{"compound": "BaReO3", "space_group": "Pm-3m", "system": "(210) surface", "method": "DFT (r2SCAN)", "surface energy [J/m²]": 1.44}
{"compound": "SnAlCuS4(1 0 1) surface", "space_group": "I-4", "method": "DFT (r2SCAN)", "remark": "may be polar", "surface energy [J/m²]": 0.64}